Computed values

crystal, case, theory, remark, surface-normal component of the infrared intensity per cell [km/mol]
hydroxylated (101) face of α-cristobalite SiO2 with 4.9 OH nm⁻² present as single silanols, "band of the O-H stretch of hydrogen-bonded OH bonded to Ta (one mode per cell) at the reacting site after the step Ta-O-H* + HfCl4 → Ta-O-HfCl3* + HCl (earlier: TaCl5 binds at O-H and loses Cl as HCl, then H2O replaces the grafted group's Cl with OH, releasing HCl (four times)), 1.6 nm² cell", GGA-PBEsol, not checked against measurements; the product may have lower forms, 160